{"compound": "Al₃As₂P", "space_group": "C2, no. 5", "system": "(100) facet, 5.9-Å-thick slab", "method": "HISS", "CBM depth below vacuum [eV]": 4.91}
{"compound": "CaMgF4", "space_group": "C2/c", "system": "(001) surface, 7.8 Å film", "method": "HISS", "CBM depth below vacuum [eV]": 0.91}
{"compound": "LaAuZnAs2", "space_group": "P3m1", "system": "(11-20) surface, 8.6 Å film", "method": "r2SCAN+SOC", "CBM depth below vacuum [eV]": 3.19}
{"compound": "Te2Se", "system": "neutral Se-on-Te antisite (3-fold site) in a sheet, 48-atom cell", "method": "DFT-LDA", "remark": "doubtful", "CBM depth below vacuum [eV]": 5.32}